Calculated properties

Pbcn-phase HfO2 with Al and Mo substituting 12.5% and 6.25% of the cations, respectively, fully relaxed Hf26Al4Mo2O64 supercell, one special quasi-random structure by HSE06 on r2SCAN+rVV10 geometries (remark: not checked against measurements) => calculated E_gap (counting any defect levels) 3.18 eV
GaN with SiO2 films on its polar faces, N atom (bonded to 4 Ga at 1.91 to 1.99 Å; 2.1 Å from the defect's centre; 1.5 Å into the GaN from the interface at the Ga face (0001) of GaN) at a Ga dangling bond (backed by three N) with added O (charge -1; 0.2 Å into the GaN from the interface at the Ga face (0001) of GaN) in a stack by r2SCAN ΔSCF on HSE06 geometries (remark: atoms' shifts narrowly missed their lab check; one small model of the interface) => N 1s CLS vs. the mean BE in the defect-free GaN interior -0.75 eV
HfZrO4 [Pc], Al on Zr's site next to W on Hf's site, polar orthorhombic phase, Hf and Zr in alternate (001) planes, charge -3, spin 1, about C1 symmetry, nucleus: W with 6 O at 2.09 to 2.26 Å and 1 Zr at 2.77 Å, part of the defect and with the most spin by r2SCAN on HSE06 geometries => Voronoi spin population of the atom 1.523 electrons
gaseous AlMe(OtBu), name: (tert-butoxo)(methyl)aluminium by binary-encounter-Bethe (BEB) theory on G0W0 levels//ωB97X-D3(BJ) (remark: not checked against measurements) => electron-impact total ionization cross section (TICS) at 8 eV 0.108 Å², electron-impact total ionization cross section (TICS) at 10 eV 0.468 Å², electron-impact total ionization cross section (TICS) at 12 eV 1.13 Å², electron-impact total ionization cross section (TICS) at 15 eV 3.15 Å², electron-impact total ionization cross section (TICS) at 20 eV 7.76 Å², electron-impact total ionization cross section (TICS) at 30 eV 14.2 Å²
initially bare Cu(111), after adsorbing 18.2 Br per nm², removal of one surface atom as CuBr2(g), 0.66 nm² cell by r2SCAN+rVV10 (remark: not checked against measurements; a lower structure may exist; a rebuilt layer, which a real surface needn't reach; an upper bound) => energy of removal at the most favourable site found, using surface ligands where any are needed 1.70 eV
hexagonal MoC [P-6m2, #187], dissolved Pt, rich limits from the elemental reference phases or the onset of spontaneous vacancy formation, neglecting secondary compound phases by RPBE on r2SCAN geometries (remark: not checked against measurements) => activation energy for interstitial diffusion at equilibrium under Mo-rich conditions, referenced to the most stable site 8.39 eV, activation energy for interstitial diffusion at equilibrium under C-rich conditions, referenced to the most stable site 8.76 eV
wurtzite AlN [P63mc], Be on Al's site next to Zn on Al's site, charge +1, spin 3/2, about Cs symmetry, nucleus: Be with 3 N at 1.69 to 1.77 Å, part of the defect, 2.56 Å from the atom with the most spin by hybrid DFT (HSE06) (remark: a lower, rearranged state exists; a state with opposed spins is lower; the ground state is unsure) => smallest in absolute value of the three ⁹Be principal hyperfine couplings 0.97 MHz, intermediate-magnitude principal ⁹Be hyperfine value 1.23 MHz, ⁹Be hyperfine eigenvalue with the largest magnitude 2.19 MHz
Ga-Zn-O in the amorphous phase (Ga:Zn at. ratio 1:5), Zn atom (bonded to 4 O; 2.47 Å from the defect) at interstitial H (charge +1; as a hydroxyl; nearest metals Zn at 2.4 Å, Zn at 2.5 Å, Zn at 2.5 Å, Zn at 2.6 Å and Zn at 2.8 Å) by HSE06 on r2SCAN geometries (remark: such values missed their lab check; a learned potential made the glass; includes a lasting rearrangement of the glass) => ⁶⁷Zn quadrupole coupling constant (C_Q) 18.3 MHz
Ni(PF3)4 surface species on a NiAl(100) slab with aluminum termination by RPBE//rev-vdW-DF2 (remark: the same calculation in rev-vdW-DF2 missed its lab check; some starts fell apart, so it may be short-lived) => ΔE_ads (negative for stable adsorption) 0.18 eV, formation energy taking Ni(s), HF(g), PH3(g) and H2(g) as the reference states -5.33 eV
interstitially incorporated Zr in amorphous WSi2, seeded in the largest open-volume sites and relaxed, site-averaged by PBEsol on r2SCAN geometries (remark: not checked against measurements; a learned potential made the glass; the glass settled further at some sites) => solution energy relative to bulk Zr -1.24 eV
metal-ferroelectric-metal stack of (001)-oriented P4mm KNbO3 and Au(001) electrodes at zero bias, single-domain slab of 16 cation layers, bottom plane NbO2, top plane KO, fcc Au constrained to the slab's in-plane lattice, abrupt contacts, initially downward polarization spontaneously reversed to upward by r2SCAN+rVV10 (remark: not checked against measurements; sensitive to the k-mesh; a band edge is near the Fermi level in r2SCAN+rVV10, so carriers may spill into the film) => out-of-plane electric field in the film (negative when opposite to the polarization) 4.2 MV/cm
*MoOCl4 → *MoOCl3 + *Cl on Mo(110) predosed with aluminum to 14.3 atoms nm⁻², cell cross-section 1.12 nm^2 by optB88-vdW//rev-vdW-DF2 (remark: the same calculation in rev-vdW-DF2 missed its lab check on clean surfaces' barriers; it may split as it lands) => reaction barrier measured from the adsorbed reactant 0.21 eV